Simulation summary

Calculations on Ba6RhO2 (C2/m) with r2SCAN+rVV10 yield a mean Ba Bader volume of 50.4 Å^3, a mean Rh Bader volume of 43.5 Å^3 and a mean O Bader volume of 20.9 Å^3.
Calculations on Cs2Pb2Si2O7 (P-3m1) with r2SCAN yield a mean Cs Bader volume of 32.6 Å^3, a mean Pb Bader volume of 26.6 Å^3, a mean Si Bader volume of 2.9 Å^3 and a mean O Bader volume of 17.0 Å^3.
With r2SCAN+U, we obtain for Ba2O6PuRb3 (C2/m, #12) a mean Rb Bader volume of 26.1 Å^3, a mean Ba Bader volume of 25.0 Å^3, a mean Pu Bader volume of 15.2 Å^3 and a mean O Bader volume of 16.8 Å^3.
With r2SCAN, we obtain for Sr2Au3Zn4Ga (P-4m2) a mean Sr Bader volume of 19.1 Å^3, a mean Au Bader volume of 28.2 Å^3, a mean Zn Bader volume of 16.6 Å^3 and a mean Ga Bader volume of 20.8 Å^3.
Calculations on VPd6Sb (P4/mmm) with r2SCAN yield a mean V Bader volume of 10.3 Å^3, a mean Pd Bader volume of 16.0 Å^3 and a mean Sb Bader volume of 17.1 Å^3.
With r2SCAN+U, we obtain for La2Co2O5 (Pnma) a mean La Bader volume of 18.5 Å^3, a mean Co Bader volume of 10.3 Å^3 and a mean O Bader volume of 13.4 Å^3.
With r2SCAN, we obtain for Nb4Mo11B20 (Immm) a mean Nb Bader volume of 10.8 Å^3, a mean Mo Bader volume of 12.6 Å^3 and a mean B Bader volume of 8.0 Å^3.
With r2SCAN+rVV10, we obtain for I7Rb4Te (C2/m, #12) a mean Rb Bader volume of 30.8 Å^3, a mean Te Bader volume of 40.2 Å^3 and a mean I Bader volume of 54.2 Å^3.
Calculations on Co6P4Ti (P-6m2, #187) with r2SCAN yield a mean Ti Bader volume of 9.7 Å^3, a mean Co Bader volume of 9.8 Å^3 and a mean P Bader volume of 13.3 Å^3.
Calculations on ordered Sr2MgW0.2Mo0.8O6 (P-1, #2) with r2SCAN yield a mean Sr Bader volume of 15.8 Å^3, a mean Mg Bader volume of 4.4 Å^3, a mean W Bader volume of 8.3 Å^3, a mean Mo Bader volume of 8.2 Å^3 and a mean O Bader volume of 13.2 Å^3.
With r2SCAN+rVV10, we obtain for AsBi3Se3 (P2_1/m, #11) a mean Bi Bader volume of 25.0 Å^3, a mean As Bader volume of 27.8 Å^3 and a mean Se Bader volume of 34.8 Å^3.
With r2SCAN, we obtain for NiY2Zn5 (Cmcm, #63) a mean Y Bader volume of 16.2 Å^3, a mean Ni Bader volume of 21.8 Å^3 and a mean Zn Bader volume of 17.8 Å^3.
With r2SCAN, we obtain for Ag4Ga2Sr (Cmmm, #65) a mean Sr Bader volume of 19.6 Å^3, a mean Ag Bader volume of 21.0 Å^3 and a mean Ga Bader volume of 20.2 Å^3.
With r2SCAN, we obtain for Sr3Y(BO3)3 (R-3) a mean Sr Bader volume of 16.7 Å^3, a mean Y Bader volume of 12.3 Å^3, a mean B Bader volume of 1.6 Å^3 and a mean O Bader volume of 15.6 Å^3.
Calculations on In12GaBi3 (P4/mmm) with r2SCAN yield a mean In Bader volume of 26.3 Å^3, a mean Ga Bader volume of 22.8 Å^3 and a mean Bi Bader volume of 32.8 Å^3.
Calculations on AgPd8Se2 (Cm, #8) with r2SCAN yield a mean Pd Bader volume of 16.1 Å^3, a mean Ag Bader volume of 16.8 Å^3 and a mean Se Bader volume of 15.5 Å^3.
Calculations on Nb3Sc2Si4 (Pnma, #62) with r2SCAN yield a mean Sc Bader volume of 11.2 Å^3, a mean Nb Bader volume of 15.6 Å^3 and a mean Si Bader volume of 20.5 Å^3.
With r2SCAN, we obtain for Ag2IrO5 (C2/c, #15) a mean Ag Bader volume of 15.2 Å^3, a mean Ir Bader volume of 10.5 Å^3 and a mean O Bader volume of 11.2 Å^3.
With r2SCAN+rVV10, we obtain for Cs2Cu2ZrSe4 (C222) a mean Cs Bader volume of 35.5 Å^3, a mean Cu Bader volume of 15.8 Å^3, a mean Zr Bader volume of 14.7 Å^3 and a mean Se Bader volume of 33.7 Å^3.
Calculations on Ag2Ca3Sn (P4/mmm, #123) with r2SCAN yield a mean Ca Bader volume of 15.1 Å^3, a mean Ag Bader volume of 34.8 Å^3 and a mean Sn Bader volume of 41.1 Å^3.
With r2SCAN+U, we obtain for H6MnO6Sr2 (P2_1/c, #14) a mean Sr Bader volume of 16.4 Å^3, a mean Mn Bader volume of 10.1 Å^3, a mean O Bader volume of 15.4 Å^3 and a mean H Bader volume of 2.1 Å^3.
With r2SCAN, we obtain for RhPtZn4Ge2 (P-6m2) a mean Rh Bader volume of 18.1 Å^3, a mean Pt Bader volume of 21.1 Å^3, a mean Zn Bader volume of 13.1 Å^3 and a mean Ge Bader volume of 16.2 Å^3.
With r2SCAN, we obtain for As2Ce2N2U (C2/m, #12) a mean Ce Bader volume of 20.0 Å^3, a mean U Bader volume of 17.7 Å^3, a mean As Bader volume of 30.4 Å^3 and a mean N Bader volume of 13.9 Å^3.
With r2SCAN, we obtain for Zr3Ni2PtAl3 (P-62m) a mean Zr Bader volume of 14.6 Å^3, a mean Ni Bader volume of 22.8 Å^3, a mean Pt Bader volume of 31.8 Å^3 and a mean Al Bader volume of 9.2 Å^3.
Calculations on Y5MgAl4 (P4/mmm) with r2SCAN yield a mean Y Bader volume of 18.7 Å^3, a mean Mg Bader volume of 25.3 Å^3 and a mean Al Bader volume of 30.7 Å^3.
Calculations on CoNbNiPt (Pmmm, #47) with r2SCAN yield a mean Nb Bader volume of 12.2 Å^3, a mean Co Bader volume of 11.4 Å^3, a mean Ni Bader volume of 11.5 Å^3 and a mean Pt Bader volume of 18.1 Å^3.
Calculations on Mo2(PO4)3 (P1) with r2SCAN+U yield a mean Mo Bader volume of 9.9 Å^3, a mean P Bader volume of 2.8 Å^3 and a mean O Bader volume of 16.1 Å^3.
Calculations on pseudobrookite-type cobalt dititanate with r2SCAN+U yield a mean Co Bader volume of 9.9 Å^3, a mean Ti Bader volume of 7.0 Å^3 and a mean O Bader volume of 13.6 Å^3.
With r2SCAN, we obtain for Al2Ni3Si (Cmmm, #65) a mean Ni Bader volume of 14.4 Å^3, a mean Al Bader volume of 6.0 Å^3 and a mean Si Bader volume of 13.6 Å^3.
With r2SCAN, we obtain for In2Pt3 (P6_3/mmc, #194) a mean Pt Bader volume of 19.7 Å^3 and a mean In Bader volume of 17.5 Å^3.
Calculations on BaHfPt (P4/nmm, #129) with r2SCAN yield a mean Ba Bader volume of 30.9 Å^3, a mean Hf Bader volume of 16.9 Å^3 and a mean Pt Bader volume of 37.4 Å^3.
With r2SCAN, we obtain for Ni2P2Zr (P-3m1, #164) a mean Zr Bader volume of 13.2 Å^3, a mean Ni Bader volume of 11.7 Å^3 and a mean P Bader volume of 17.5 Å^3.